Calculated properties

mohite (dicopper tin trisulfide) was studied in derived from the RPA on formation and cohesion (on r2SCAN's orbitals), where its E$_{form}$(RPA) normalised by the number of S atoms equals -0.88 eV.